Calculated properties

Calculations on intermetallic Fe3Ni2 in C2/m with r²SCAN yield a volume of 11.3 Å³/atom.